Simulation summary

rigid-ion Morse (force field) predicts that Ti2GeO6 (C222) has a lowest optical phonon at the zone centre (negative if imaginary) of 13.18 cm⁻¹.
DFT (PBE) predicts that GeNiPtSi (Pmn2$_1$, #31) (+3% uniaxial strain along [010]) has a density of states within about 0.2 eV of the Fermi level of 0.268 states/eV per atom.